DFT results

Q: What does scalar-relativistic PBE0 give for an isolated system of one neutral fluorine atom and one neutral yttrium atom (lowest electronic state found, unrestricted calculation) (remark: unlike r2SCAN's)?
A: The Nα − Nβ at R = 0.7 Å is 2.

Task: estimate the CCSD(T)//ωB97X-D3(BJ) result for gaseous NEtMe (name: ethylmethylaminyl radical).
Answer: adiabatic EA 0.63 eV